DFT results

| Formula | Functional | Remark | Substitutional Sb energy relative to the most stable Sb site there [eV] | Energy of the Sb–vacancy complex on Ru sites above the most stable Sb configuration there [eV] |
|---|---|---|---|---|
| Sb diffusion in bulk hcp Ru | PBEsol | the same calculation in r2SCAN missed its lab check | 0.00 | 2.36 |